First-principles data

With DFT (r2SCAN), we obtain for MnYB2 (Pnma, #62) a net spin moment of 0.00 μ_B/atom. With hybrid DFT (HSE06), we obtain for MnZnO2 (I4_1/amd, #141) a net spin moment of 0.00 μ_B/atom. Calculations on TaW2Si6 (C222) with r2SCAN+rVV10 yield a net spin moment of 0.00 μ_B/atom. Calculations on Ac2NaSbO6 (P2_1/c, #14) with DFT (r2SCAN) yield a net spin moment of 0.00 μ_B/atom.